* RhAl (rhodium aluminide) (space group Pm-3m, #221), N at a vacancy trap on the Al sublattice: r²SCAN+rVV10 on rescaled r²SCAN geometries (remark: not checked against measurements) base-10 logarithm of the number of vacancies per host atom needed to bind half of the nitrogen atoms at 100 °C -3.8, base-10 logarithm of the number of vacancies per host atom needed to bind half of the nitrogen atoms at 400 °C -2.5, base-10 logarithm of the number of vacancies per host atom needed to bind half of the nitrogen atoms at 800 °C -1.8
* TiAl (titanium aluminide) (space group P4/mmm, #123), N at a vacancy trap on the Al sublattice: r²SCAN+rVV10 on rescaled r²SCAN geometries (remark: not checked against measurements; run without spin, though r2SCAN would give the crystal moments) base-10 logarithm of the number of vacancies per host atom needed to bind half of the nitrogen atoms at 100 °C -11.2, base-10 logarithm of the number of vacancies per host atom needed to bind half of the nitrogen atoms at 400 °C -6.5, base-10 logarithm of the number of vacancies per host atom needed to bind half of the nitrogen atoms at 800 °C -4.3
* TiSi2 (space group Fddd), N trapped at a vacancy of Ti: PBEsol on rescaled r²SCAN geometries (remark: not checked against measurements) base-10 logarithm of the number of vacancies per host atom needed to bind half of the nitrogen atoms at 100 °C -8.9, base-10 logarithm of the number of vacancies per host atom needed to bind half of the nitrogen atoms at 400 °C -5.3, base-10 logarithm of the number of vacancies per host atom needed to bind half of the nitrogen atoms at 800 °C -3.6
* OsAl (space group Pm-3m), N trapped at a vacancy of Os: r²SCAN (remark: not checked against measurements) base-10 logarithm of the number of vacancies per host atom needed to bind half of the nitrogen atoms at 100 °C -9.9, base-10 logarithm of the number of vacancies per host atom needed to bind half of the nitrogen atoms at 400 °C -5.9, base-10 logarithm of the number of vacancies per host atom needed to bind half of the nitrogen atoms at 800 °C -4.0
* Pd2Si (palladium silicide) (space group P-62m, #189), N at a vacancy trap on the Si sublattice, lowest-energy Si site: r²SCAN (remark: not checked against measurements; the whole cell distorts, so it may depend much on the cell's size) base-10 logarithm of the number of vacancies per host atom needed to bind half of the nitrogen atoms at 100 °C -8.9, base-10 logarithm of the number of vacancies per host atom needed to bind half of the nitrogen atoms at 400 °C -5.1, base-10 logarithm of the number of vacancies per host atom needed to bind half of the nitrogen atoms at 800 °C -3.4
* Ir (iridium) (space group Fm-3m, #225), N–vacancy complex: r²SCAN (remark: not checked against measurements) base-10 logarithm of the number of vacancies per host atom needed to bind half of the nitrogen atoms at 100 °C -12.2, base-10 logarithm of the number of vacancies per host atom needed to bind half of the nitrogen atoms at 400 °C -7.2, base-10 logarithm of the number of vacancies per host atom needed to bind half of the nitrogen atoms at 800 °C -4.9
* IrSi (iridium monosilicide) (space group Pnma, #62), N at a vacancy trap on the Ir sublattice: r²SCAN+rVV10 on rescaled r²SCAN geometries (remark: not checked against measurements) base-10 logarithm of the number of vacancies per host atom needed to bind half of the nitrogen atoms at 100 °C -24.2, base-10 logarithm of the number of vacancies per host atom needed to bind half of the nitrogen atoms at 400 °C -13.6, base-10 logarithm of the number of vacancies per host atom needed to bind half of the nitrogen atoms at 800 °C -8.7
* TaC (tantalum monocarbide) (space group Fm-3m, #225), N at a vacancy trap on the Ta sublattice: r²SCAN (remark: not checked against measurements) base-10 logarithm of the number of vacancies per host atom needed to bind half of the nitrogen atoms at 100 °C -37.5, base-10 logarithm of the number of vacancies per host atom needed to bind half of the nitrogen atoms at 400 °C -21.3, base-10 logarithm of the number of vacancies per host atom needed to bind half of the nitrogen atoms at 800 °C -13.9
* RuAl (ruthenium aluminide) (space group Pm-3m, #221), N at a vacancy trap on the Ru sublattice: r²SCAN (remark: not checked against measurements) base-10 logarithm of the number of vacancies per host atom needed to bind half of the nitrogen atoms at 100 °C -5.5, base-10 logarithm of the number of vacancies per host atom needed to bind half of the nitrogen atoms at 400 °C -3.5, base-10 logarithm of the number of vacancies per host atom needed to bind half of the nitrogen atoms at 800 °C -2.5
* TiAl3 (titanium trialuminide) (space group I4/mmm, #139), N at a vacancy trap on the Al sublattice, lowest-energy Al site: r²SCAN+rVV10 on rescaled r²SCAN geometries (remark: not checked against measurements) base-10 logarithm of the number of vacancies per host atom needed to bind half of the nitrogen atoms at 100 °C -14.9, base-10 logarithm of the number of vacancies per host atom needed to bind half of the nitrogen atoms at 400 °C -8.6, base-10 logarithm of the number of vacancies per host atom needed to bind half of the nitrogen atoms at 800 °C -5.7
* Ru (ruthenium metal) (space group P6_3/mmc, #194), N–vacancy complex: PBEsol on rescaled r²SCAN geometries (remark: not checked against measurements) base-10 logarithm of the number of vacancies per host atom needed to bind half of the nitrogen atoms at 100 °C -17.6, base-10 logarithm of the number of vacancies per host atom needed to bind half of the nitrogen atoms at 400 °C -9.9, base-10 logarithm of the number of vacancies per host atom needed to bind half of the nitrogen atoms at 800 °C -6.4
* Pd (palladium) (space group Fm-3m, #225), N–vacancy complex: r²SCAN (remark: not checked against measurements; run without spin, though r2SCAN would give the crystal moments) base-10 logarithm of the number of vacancies per host atom needed to bind half of the nitrogen atoms at 100 °C -5.1, base-10 logarithm of the number of vacancies per host atom needed to bind half of the nitrogen atoms at 400 °C -3.0, base-10 logarithm of the number of vacancies per host atom needed to bind half of the nitrogen atoms at 800 °C -2.0